Computed values

AM05 predicts that tristrontium tungstate (C2/m, #12) has an electron effective mass m* of 0.92 m0. MGGAC predicts that Cd2HgMgTe4 (Amm2, #38) has an electron effective mass m* of 0.14 m0. HSE06 gives Pb2Sn3HgS6 (Cm) an electron effective mass m* of 0.25 m0. PBEsol gives H2Rb2Se (C2/c, #15) an electron effective mass m* of 0.64 m0. HSE06 predicts that Zn4TaNbN6 (Cm) has an electron effective mass m* of 0.72 m0. r2SCAN predicts that CdHg2S4Zn (R3m, #160) has an electron effective mass m* of 0.08 m0. PBEsol gives CsCuClI (Cmcm) an electron effective mass m* of 0.28 m0. LDA predicts that Al2AsGa2P2Sb (Pmm2, #25) has an electron effective mass m* of 0.16 m0. LDA predicts that C2HfSi (P6_3mc, #186) has an electron effective mass m* of 0.30 m0. PBEsol gives Cs2LiInCl6 (P-3m1) an electron effective mass m* of 0.67 m0. r2SCAN predicts that wolframite-type magnesium molybdate (P2/c, #13) has an electron effective mass m* of 1.81 m0. TASK predicts that CdCu2Se3SiTe (Cm, #8) has an electron effective mass m* of 0.16 m0.